DFT results

Calculations on SiHCl3 adsorbate on the Si-terminated (011) surface of PtSi (axis setting b < a < c) precovered with 6.3 Cl atoms per nm² (in-plane cell area 1.58 nm²) with rev-vdW-DF2 yield a q_Bader(ads) of 0.00 e, a work function change upon adsorption, ΔΦ of 0.17 eV and an ω_max of the adsorbate (harmonic) of 2235 cm⁻¹.
Calculations on adsorbed CHCCH on Al/Ru-terminated RuAl(110) with rev-vdW-DF2 yield a q_Bader(ads) of -1.30 e, an adsorption-induced work function shift Δφ for a surface area of 1.01 nm² per adsorbate of -0.24 eV and an ω_max of the adsorbate (harmonic) of 2983 cm⁻¹.
Calculations on Ru(Me-amd)2(CO)2 adsorbed on Ru(0001) precovered with 3.8 NH per nm² (1.59 nm² cell, Me-amd: N,N'-dimethylacetamidinate) with rev-vdW-DF2 yield a q_Bader(ads) of -1.04 e, a work function change upon adsorption, ΔΦ of -0.59 eV and an ω_max of the adsorbate (harmonic) of 3089 cm⁻¹.
Calculations on cyclo[CCHCHCHCH] adsorbed on Si-terminated NbSi2(10-12) precovered with 15.6 Si per nm² (1.53 nm² cell) with rev-vdW-DF2 (remark: the surface itself rearranges; the layer rearranges into a lower form than its reference; the layer has a lower arrangement that the search missed; the layer is metastable) yield a q_Bader(ads) of -1.27 e, a work function change upon adsorption, ΔΦ of -0.26 eV and an ω_max of the adsorbate (harmonic) of 3133 cm⁻¹.
With r2SCAN+rVV10, we obtain for MoO2Cl2 on Pt(111) precovered with 0.25 ML O in fcc sites, (2×2) cell (non-dissociative adsorption, θ = 0.94 nm⁻²) (remark: the program warned about an electronic state; a bond of the surface opens) a total Bader charge summed over the adsorbate atoms, net of nuclear charge of 0.04 e and an adsorption-induced work function change of 0.31 eV.
With rev-vdW-DF2, we obtain for AlH3(N(CH3)3) adsorbed on Rh(111) precovered with 2.5 Me-amd per nm² (1.57 nm² cell, Me-amd: N,N'-dimethylacetamidinate) (remark: it may split as it lands) a q_Bader(ads) of 1.01 e, a work function change upon adsorption, ΔΦ of -0.60 eV and an ω_max of the adsorbate (harmonic) of 3052 cm⁻¹.
With r2SCAN+rVV10, we obtain for MoF6 on clean GaN(10-10) (non-dissociative adsorption, θ = 1.01 nm⁻²) a total Bader charge summed over the adsorbate atoms, net of nuclear charge of -0.81 e and a vacuum energy level shift on adsorption of 0.93 eV.
Calculations on Mo(CO)4* on tetragonal MoSi2(110) (Mo/Si termination) with rev-vdW-DF2 (remark: a ligand is bound by another atom than usual) yield a q_Bader(ads) of -1.46 e, an adsorption-induced work function shift Δφ for a surface area of 1.25 nm² per adsorbate of 0.68 eV and an ω_max of the adsorbate (harmonic) of 1722 cm⁻¹.
With rev-vdW-DF2, we obtain for MoO2Cl2 adsorbed on Si-terminated Mo3Si(110) precovered with 7.4 Cl per nm² (in-plane cell area 1.35 nm²) (remark: the layer rearranges into a higher form than its reference, and a lower one may exist) a q_Bader(ads) of -2.47 e, a work function change upon adsorption, ΔΦ of 0.17 eV and an ω_max of the adsorbate (harmonic) of 675 cm⁻¹.
Calculations on N2H4 on PF3/Mo(110) at a precoverage of 3.6 PF3/nm² (in-plane cell area 1.12 nm²) with rev-vdW-DF2 yield a q_Bader(ads) of 0.19 e, a work function change upon adsorption, ΔΦ of -0.47 eV and an ω_max of the adsorbate (harmonic) of 3373 cm⁻¹.
With rev-vdW-DF2, we obtain for C atom on the mixed Al/Co-terminated CoAl(110) surface bearing 6.6 Al(CH3)/nm² (in-plane cell area 0.91 nm²) a q_Bader(ads) of -1.55 e, a work function change upon adsorption, ΔΦ of -0.13 eV and an ω_max of the adsorbate (harmonic) of 873 cm⁻¹.
With rev-vdW-DF2, we obtain for SiHCl2 adsorbed on Ni-terminated δ-Ni2Si(100) (axes b < a < c) precovered with 22.9 Ni per nm² (in-plane cell area 1.05 nm²) a q_Bader(ads) of -0.11 e, a work function change upon adsorption, ΔΦ of 0.15 eV and an ω_max of the adsorbate (harmonic) of 1643 cm⁻¹.
With r2SCAN+rVV10, we obtain for RuO4 on a fluorinated rutile TiO2(110) slab with 5.2 terminal and 5.2 bridging F per square nanometre (non-dissociative adsorption, θ = 0.87 nm⁻²) (remark: the surface is metastable, as it has a lower form) a total Bader charge summed over the adsorbate atoms, net of nuclear charge of 0.01 e and a vacuum energy level shift on adsorption of 0.00 eV.
With r2SCAN+rVV10, we obtain for octafluorocyclobutane adsorbed on bare Al(111) (non-dissociative adsorption, θ = 0.91 nm⁻²) (remark: some Bader basins are ill defined) a total Bader charge summed over the adsorbate atoms, net of nuclear charge of -0.08 e.
With rev-vdW-DF2, we obtain for SiH2Cl on EtCp-covered Co/Si-terminated CoSi(100) (1.9 EtCp per nm²) (in-plane cell area 1.56 nm²) a q_Bader(ads) of -0.13 e, a work function change upon adsorption, ΔΦ of 0.07 eV and an ω_max of the adsorbate (harmonic) of 2120 cm⁻¹.
Calculations on CH3O on CO/Ir(111) at a precoverage of 7.8 CO/nm² (in-plane cell area 1.03 nm²) with rev-vdW-DF2 (remark: the layer rearranges into a higher form than its reference, and a lower one may exist) yield a q_Bader(ads) of -0.37 e, a work function change upon adsorption, ΔΦ of -0.29 eV and an ω_max of the adsorbate (harmonic) of 3015 cm⁻¹.
Calculations on hydroxylated bixbyite In2O3(111) (3.4 bridging OH per nm²) with adsorbed F2 (non-dissociative adsorption, θ = 0.56 nm⁻²) with r2SCAN+rVV10 (remark: partly dissociated, with a bond stretched by over 18%; at best metastable, as a reacted form is lower in r2SCAN+rVV10) yield a total Bader charge summed over the adsorbate atoms, net of nuclear charge of -0.55 e and a vacuum energy level shift on adsorption of 0.61 eV.
Calculations on H atom on the mixed Al/Rh-terminated RhAl(110) surface bearing 3.0 CH2CHCH2/nm² (in-plane cell area 1.01 nm²) with rev-vdW-DF2 yield a q_Bader(ads) of -0.39 e, a work function change upon adsorption, ΔΦ of -0.04 eV and an ω_max of the adsorbate (harmonic) of 1051 cm⁻¹.
With r2SCAN+rVV10, we obtain for MoO2Cl2 adsorbed on bare GaP(110) (coverage 0.80 per nm², intact) a total Bader charge summed over the adsorbate atoms, net of nuclear charge of -0.46 e and a vacuum energy level shift on adsorption of 0.32 eV.
With rev-vdW-DF2, we obtain for SiH4 adsorbed on Si-terminated CoSi2(111) precovered with 3.4 acac per nm² (1.49 nm² cell, acac: acetylacetonate) (remark: the surface itself rearranges; the layer rearranges into a lower form than its reference; the layer has a lower arrangement that the search missed) a q_Bader(ads) of 0.00 e, a work function change upon adsorption, ΔΦ of 0.06 eV and an ω_max of the adsorbate (harmonic) of 2192 cm⁻¹.
With rev-vdW-DF2, we obtain for CH3CCH2 adsorbed on Al/Cu-terminated η2-CuAl (001) (b < c < a axis convention) a q_Bader(ads) of -0.91 e, an adsorption-induced work function shift Δφ for a surface area of 1.23 nm² per adsorbate of -0.26 eV and an ω_max of the adsorbate (harmonic) of 3027 cm⁻¹.
With rev-vdW-DF2, we obtain for TiO(CH3CH(CH3)O) adsorbed at the N/Ti-terminated (100) face of TiN a q_Bader(ads) of -0.43 e, an adsorption-induced work function shift Δφ for a surface area of 1.07 nm² per adsorbate of 0.10 eV and an ω_max of the adsorbate (harmonic) of 3016 cm⁻¹.
Calculations on CH3C(CH3)CH3 adsorbed on the N-precovered (7.2 nm⁻²), Si-terminated (112) surface of tetragonal WSi2 (in-plane cell area 1.24 nm²) with rev-vdW-DF2 (remark: the surface itself rearranges) yield a q_Bader(ads) of -0.58 e, a work function change upon adsorption, ΔΦ of -0.17 eV and an ω_max of the adsorbate (harmonic) of 3013 cm⁻¹.
With r2SCAN+rVV10, we obtain for CO adsorbate on the clean (100) surface of nickel (non-dissociative adsorption, θ = 1.04 nm⁻²) a total Bader charge summed over the adsorbate atoms, net of nuclear charge of -0.55 e, an adsorption-induced work function change of 0.33 eV and a magnitude of the net Hirshfeld spin moment on the adsorbate of 0.22 Bohr magnetons.
Calculations on AlH2 adsorbed on Al/Cu-terminated θ-CuAl2(101) with rev-vdW-DF2 yield a q_Bader(ads) of 0.09 e, an adsorption-induced work function shift Δφ for a surface area of 1.41 nm² per adsorbate of 0.07 eV and an ω_max of the adsorbate (harmonic) of 1846 cm⁻¹.
Calculations on SiHCl3 adsorbed on bare hexagonal La2O3(0001) (coverage 0.83 per nm², intact) with r2SCAN+rVV10 (remark: at best metastable, as a reacted form is lower in r2SCAN+rVV10) yield a total Bader charge summed over the adsorbate atoms, net of nuclear charge of 0.01 e and a vacuum energy level shift on adsorption of 1.48 eV.
With r2SCAN+rVV10, we obtain for benzene adsorbed on bare monoclinic HfO2(-111) (non-dissociative adsorption, θ = 0.76 nm⁻²) a total Bader charge summed over the adsorbate atoms, net of nuclear charge of 0.05 e and a vacuum energy level shift on adsorption of -0.46 eV.
Calculations on the H adatom on Al/Sc-terminated Al3Sc(111) at an initial I coverage of 5.2 nm⁻² (in-plane cell area 1.16 nm²) with rev-vdW-DF2 yield a q_Bader(ads) of -0.83 e, a work function change upon adsorption, ΔΦ of 0.03 eV and an ω_max of the adsorbate (harmonic) of 1097 cm⁻¹.
With rev-vdW-DF2, we obtain for SiCl2SiCl3 adsorbate on the Si-terminated (011) surface of IrSi (axis setting b < a < c) precovered with 10.2 P atoms per nm² (in-plane cell area 1.57 nm²) (remark: the surface itself rearranges; an adsorbed state may be short-lived) a q_Bader(ads) of 0.30 e, a work function change upon adsorption, ΔΦ of 0.26 eV and an ω_max of the adsorbate (harmonic) of 577 cm⁻¹.
Calculations on CH3C surface species on a NiAl(100) slab with aluminum termination with rev-vdW-DF2 (remark: some starts fell apart, so it may be short-lived) yield a q_Bader(ads) of -2.09 e, an adsorption-induced work function shift Δφ for a surface area of 1.0 nm² per adsorbate of -0.15 eV and an ω_max of the adsorbate (harmonic) of 2960 cm⁻¹.
With r2SCAN+rVV10, we obtain for adsorption structure of OH on bare, non-hydroxylated β-Si3N4(10-10) (non-dissociative adsorption, θ = 0.76 nm⁻²) a total Bader charge summed over the adsorbate atoms, net of nuclear charge of -0.82 e, a vacuum energy level shift on adsorption of -0.45 eV and a magnitude of the net Hirshfeld spin moment on the adsorbate of 0.00 Bohr magnetons.
Calculations on ZnEt2 on the adsorbate-free Nb(110) surface (non-dissociative adsorption, θ = 0.81 nm⁻²) with r2SCAN+rVV10 (remark: at best metastable, as a reacted form is lower in r2SCAN+rVV10) yield a total Bader charge summed over the adsorbate atoms, net of nuclear charge of -0.64 e and an adsorption-induced work function change of -0.36 eV.